chromium germanium carbide MAX phase by r²SCAN+D3 -> cell volume per atom 12 A^3/atom
cubic rubidium tetrahydridoborate [F-43m] by r²SCAN+rVV10 -> cell volume per atom 13 A^3/atom